First-principles data

HfTiSnS6 (Cm), 2D form, 3-layer-thick film by LDA → direction-averaged hole mass mh (harmonic mean) 0.372 mₑ